- the gas-phase protolysis GaClF2 + HCl → GaCl2F + HF: ωB97X-D3(BJ) d(Ga-F) for the reacting bond of reactant 1 1.73 angstrom, MBO(Ga–F) for the reacting bond in the first reactant 1.05, first reactant's Hirshfeld charge on gallium 0.72 e, bond distance d(H–Cl) (reactant 2, reacting bond) 1.28 angstrom, Mayer bond order of the second reactant's reacting hydrogen–chlorine bond 0.99
- product complex (PC) for the ligand exchange GaF3(g) + SiH2I2(g) → GaF2I(g) + SiH2FI(g), singlet: ωB97X-D3(BJ) Ga-F bond length (bond that breaks during the reaction) 4.82 angstrom, Ga-F Mayer bond order (bond broken by the reaction) 0.00, Si-I bond length (bond that breaks during the reaction) 5.20 angstrom, Si-I Mayer bond order (bond broken by the reaction) 0.00, Ga-I internuclear distance for the bond formed in going from reactants to products 2.44 angstrom, gallium-iodine bond order from Mayer analysis for the bond that the reaction forms 1.16